Computed values

| formula | space group | theory | E − E(Pmn21) [meV/atom] |
|---|---|---|---|
| AlGaN₂ | #156 | PBEsol | 2.90 |